DFT results

[r2SCAN+D3(BJ)] Si3Ge3N8 (Pm, No. 6), neutral silicon vacancy (VSi) (site 1 of 3), supercell of 28 atoms: net spin magnetization integrated over the cell = 4 μ_B, largest single-site spin moment (m_max) = 0.750 μ_B
[DFT-LDA] BaSrCuO2Br (R3m, No. 160), sodium dopant on a barium site (NaBa), site fraction 1/4 (remark: doubtful): net spin magnetization integrated over the cell = 0.000 μ_B, largest single-site spin moment (m_max) = 0.000 μ_B